formula	space group	theory	result
LiCaHg	Cmcm, No. 63	r2SCAN	field gradient Vzz (Li) 0.13 ×10²¹ V/m²; field gradient's asymmetry (Li) 0.13; quadrupole coupling size (Li) 0.124 MHz; highest NQR line (Li) 0.062 MHz; field gradient Vzz (Ca) -0.90 ×10²¹ V/m²; field gradient's asymmetry (Ca) 0.21
ZrBeCd	Cmcm	r2SCAN	field gradient Vzz (Zr) 3.93 ×10²¹ V/m²; field gradient's asymmetry (Zr) 0.01; quadrupole coupling size (Zr) 16.7 MHz; highest NQR line (Zr) 5.02 MHz; field gradient Vzz (Be) 0.17 ×10²¹ V/m²; field gradient's asymmetry (Be) 0.73